| Formula | Symmetry | Case | Functional | Result |
|---|---|---|---|---|
| Y₂ScAlO₆ | R3̄ | +1.6% uniaxial strain along [0001] | DFT (PBEsol) | mean strain normal to the load axis -0.193 % |
| Pt₄NiHg | P4/mmm | on the lattice of Pt4NiZn | hybrid DFT (HSE06) | calculated E_g 0.0 eV |